crystal & space group & system & functional & result \\
\hline
MoSi2-type Ti2Pd & I4/mmm & Ge substituting for Pd, 1 in 9 & HSE06 & density of states within about 0.4 eV of the Fermi level 0.492 states/eV per atom \\
RhZnSn & F-43m & neutral Zn interstitial, 24-atom cell & SOGGA & density of states within about 0.4 eV of the Fermi level 0.421 states/eV per atom \\
Ba4SrAu5 & P4/mmm & Cd substituting for Au (site 1 of 3), 10% Cd & PBEsol & density of states within about 0.4 eV of the Fermi level 0.726 states/eV per atom \\
W4CoCuAl10 & P4/mmm & - & HISS & density of states within about 0.4 eV of the Fermi level 0.084 states/eV per atom; spin polarisation near the Fermi level -7.26 %; largest spin moment on one atom 1.996 μB \\
Ga$_{5}$As$_{3}$Te$_{3}$ & Pmm2, #25 & - & PBEsol & density of states within about 0.4 eV of the Fermi level 0.077 states/eV per atom \\
MnFeSi$_{2}$ & Fm$\bar{3}$m, #225 & substitutional Cu on the Mn site, site fraction 1/8 & optB86b-vdW & density of states within about 0.4 eV of the Fermi level 0.637 states/eV per atom \\
Mg5ZnIn2 & C2/m & Pb substituting for In, 1 in 8 & SCAN+rVV10 & density of states within about 0.4 eV of the Fermi level 0.362 states/eV per atom \\
CaAl4 & I4/mmm & - & BEEF-vdW & density of states within about 0.4 eV of the Fermi level 0.344 states/eV per atom \\